Task: estimate the PBE+D3(BJ) result for a Cl dopant on an I site (ClI) (2-fold site) in a sheet of TeI (on 1 of 16 sublattice sites).
Answer: VBM depth below vacuum 5.36 eV